Computed values

Crystal  System  Theory  Remark  Result
O vacancy with added N near the amorphous ZrO2/amorphous SiO2 interface  0.3 Å from interface 1 on the amorphous ZrO2 side  TASK  one site in one model; a metastable level in HSE06; the defect moves or rebonds away from this site; includes a wider rearrangement of the stack; the same calculation in HSE06 missed its lab check  transition level above valence band of amorphous ZrO2 (+3/+2) 1.06 eV
an O vacancy with added H near the interface of amorphous ZrO2 on amorphous Al2O3  0.6 Å into the amorphous ZrO2 from interface 1  HISS  one site in one model; the passivant doesn't stay bonded at the defect; a nearby site is lower; a lower state of another sort isn't counted; includes a wider rearrangement of the stack; its depth differs with its charge; the same calculation in HSE06 missed its lab check  transition level above valence band of amorphous ZrO2 (+3/+1) 3.56 eV